Simulation summary

Task: estimate the r2SCAN result for GaTi4Si (space group P4/mcc, No. 124).
Answer: electrons per atom (filled shells, Ti 3d) 2.9, band centre from the Fermi level (filled shells, Ti 3d) -1.03 eV, electrons per atom (filled shells, Ga 4s) 1.1, band centre from the Fermi level (filled shells, Ga 4s) -6.70 eV, electrons per atom (filled shells, Ga 4p) 2.7 and band centre from the Fermi level (filled shells, Ga 4p) -2.50 eV